Simulation summary

compound, space group, functional, remark, result
Sn2GeSi21, Cmm2, DFT (PBE), doubtful: the gap is so narrow that the bands may be inverted, hole mass (harmonic mean over directions) 0.242 m_e
ordered Na0.25Li0.75CuO, Imm2, DFT (r2SCAN), -, hole mass (harmonic mean over directions) 4.382 m_e; energy of mixing from LiCuO and NaCuO in the I4/mmm structure 47.37 meV/atom
YScAl2O6, R32, DFT (PBE), -, hole mass (harmonic mean over directions) 0.952 m_e; highest zone-centre vibration of the computed cell 739.0 cm⁻¹
Cs2SnCl3I3, Fmm2, DFT (LDA), -, hole mass (harmonic mean over directions) 0.778 m_e
Zn4SnGeSi2O12, R3, DFT (PBEsol), doubtful, hole mass (harmonic mean over directions) 2.931 m_e
WMoS3Se, Pm, optB86b-vdW, -, hole mass (harmonic mean over directions) 0.739 m_e
ordered AlSb0.25P0.75, P-43m, DFT (r2SCAN), -, hole mass (harmonic mean over directions) 0.303 m_e; highest zone-centre vibration of the computed cell 414.0 cm⁻¹; energy of mixing from AlSb and AlP in the F-43m structure 67.76 meV/atom
ordered GaSe0.5S0.5, P3m1, r²SCAN+D3(BJ), -, hole mass (harmonic mean over directions) 0.399 m_e